First-principles data

| compound | symmetry | case | method | remark | result |
|---|---|---|---|---|---|
| bare Ag(111) surface | - | ordered monolayer of the thiol C11H25NS (R-SH → RS* + ½ H2, R = 11-aminoundecyl), 5.56 molecules per nm², 2 per cell | BEEF-vdW on rev-vdW-DF2 geometries | not checked against measurements | work function of the unfunctionalized surface 4.65 eV |
| Al(N(CH3)2)2(iPr-amd) adsorbed on Al-terminated NiAl(100) | - | iPr-amd: N,N'-diisopropylacetamidinate | detailed balance with unit sticking on optB88-vdW//rev-vdW-DF2 | the same calculation in rev-vdW-DF2 missed its lab check on binding energies | log10 k_des(200 °C) in s⁻¹ -9.5; log10 k_des(300 °C) in s⁻¹ -3.7; log10 k_des(400 °C) in s⁻¹ 0.3 |
| the reaction SiH3CH3* → CH3* + SiH3* on Si-terminated NbSi2(10-12) precovered with 13.7 Si per nm² | - | 1.53 nm² cell | RPBE//rev-vdW-DF2 | the layer has a lower arrangement that the search missed; the clean surface was searched harder than the layer; it binds differently on the clean surface | difference in gas-referenced transition-state energy between the covered and clean surfaces (covered − clean) 0.88 eV |
| stibnite Sb2S3 | Pnma | Nb on Sb's site, on the 4c site with 5 S neighbours at a mean 2.70 Å | r2SCAN+rVV10 with HSE06 band edges | less sure for a partly filled d or f shell | transition level ε(2+/+) measured from the VBM 1.09 eV; transition level ε(2+/+) measured down from the CBM 0.73 eV; transition level ε(+/0) measured from the VBM 1.33 eV; transition level ε(+/0) measured down from the CBM 0.49 eV; transition level ε(0/2-) measured from the VBM 1.44 eV; transition level ε(0/2-) measured down from the CBM 0.39 eV |
| H-terminated Si(100)-(2×1) (one H per dimer atom) | - | etch step H(g) → H (on the site's neighbour Si), with none of the surface's bonds parted, though Si-Si is stretched to 2.9 Å (the first reaction of H• near the C-Si back bond of (*Si)2(*SiH)CH; C in place of the reacting Si atom), 1.18 nm² cell | HSE06-D3(BJ)//r2SCAN+rVV10 | its k-points omit Γ, so the gap may be too wide | calculated energy gap E_g of the thin slab with its surface states prior to the reaction 2.08 eV; slab valence band maximum (VBM) including surface states, relative to vacuum, before reaction -5.43 eV; E_LUMO (slab, before reaction, vs. vacuum) -3.35 eV; calculated thin-slab band gap including surface states with the products adsorbed 0.94 eV |
| MgSiO3 with an amorphous structure | - | reaction Si-O + HCl → Si-Cl + H-O of one molecule with one Si-O bond, at one 1.6 Å bond picked as typical, with the attacked Si bonded to 4 O, and the leaving O to 1 Si and 2 Mg at angles of 103° and 137° to the bond, in the product | r2SCAN+rVV10 | a learned potential made the glass; other bonds change too; the molecule splits at another bond first | separation between the Si under attack and the departing O 4.44 Å; Si–Cl distance (attacked atom to the molecule's Cl) 2.06 Å; distance of the transferred hydrogen atom from the molecule's chlorine atom 6.00 Å; separation between the departing oxygen and the hydrogen being transferred 0.97 Å |
| (0001)-oriented beta-Si3N4 with surface concentrations of 6.0 NH2/nm2 and 6.0 NH/nm2 | - | reaction N-H* + ZnMe2 → N-ZnMe* + CH4 (first ligand exchange), 1.50 nm² cell | transition-state theory on HSE06-D3(BJ)//r2SCAN+rVV10 with a CCSD(T) cluster correction | r2SCAN+rVV10 missed its lab check on barriers | log10 of the rate constant (s⁻¹) for reaction from the adsorbed state at 300 °C 0.9; log10 of the rate constant (s⁻¹) for reaction from the adsorbed state at 400 °C 2.6 |
| SiHCl3 adsorbed at 4.8 CH3 nm⁻² precoverage on the Si-terminated tetragonal WSi2(112) surface | - | 1.24 nm² cell | optB88-vdW//rev-vdW-DF2 | the same calculation in rev-vdW-DF2 missed its lab check on clean surfaces | surface binding energy of the adsorbate, E_b (negative if bound) -0.39 eV; ΔΔE_ads vs. clean surface (positive = weaker binding) 0.12 eV |